[DD-RSH-CAM with spin-orbit coupling] potassium arsenide (K3As7) in P-1, No. 2: calculated E_g^dir − E_g (DD-RSH-CAM) = 0.06 eV